Calculated properties

At the r²SCAN+rVV10 level, a freestanding (001)-oriented Hf0.5Zr0.5O2 thin film 6 cation layers thick, cut from the ferroelectric orthorhombic Pca2_1 phase (polar axis c, Hf and Zr in alternate planes, 1×2 cell, with 2 × (OH⁻ added on the positive face and H⁺ added on the negative face), doped with 1 Ti for Hf per 53 Å² cell, dopants in the outermost cation layer at the polarization's negative face) (remark: not checked against measurements) shows a dissolution energy of rutile TiO2 with displaced host cations forming monoclinic HfO2 of -0.394 eV per Ti.